Calculations on a carbon dangling bond (C on a top-layer Si site, with three C neighbors) near the interface between SiO<sub>2</sub> and the polar faces of 4H-SiC (model 4) (0.9 Å into the 4H-SiC from interface 1, the Si face, (0001), of 4H-SiC against SiO2, total charge 0, reaction: C-H + HF → C-F + H2) with DFT-HSE06 (remark: one path at one site in one model; an end point may not be fully relaxed; more than one step, with one saddle converged; a lower spin state wasn't relaxed; not checked against measurements) yield a ΔE<sub>TS</sub> relative to a lone neutral passivated DB and HF gas of 4.48 eV.
Calculations on a N3≡Ga• dangling bond near the SiO<sub>2</sub>/GaN polar-face interfaces (0.7 Å into the GaN from interface 1, the Ga face, (0001), of GaN against SiO2, total charge 0, reaction: Ga-H + HF → Ga-F + H2) with HISS (remark: one path at one site in one model; the H2 is bound to the site; an end point may not be fully relaxed; more than one step, with one saddle converged; not checked against measurements) yield a ΔE<sub>TS</sub> relative to a lone neutral passivated DB and HF gas of 0.24 eV.
Calculations on N_2O≡Si dangling bond near the Si(001)/Si<sub>2</sub>N<sub>2</sub>O interface (3.4 Å into the amorphous Si2N2O from interface 2, total charge 0, reaction: Si-H + HF → Si-F + H2) with DFT-r2SCAN (remark: one path at one site in one model; not checked against measurements) yield a ΔE<sub>TS</sub> relative to a lone neutral passivated DB and HF gas of 1.48 eV, an energy of the reaction end point, taking the isolated charge-neutral passivated site plus HF(g) as zero of -0.73 eV and an energy of the separated products relative to the separated reactants of -0.99 eV.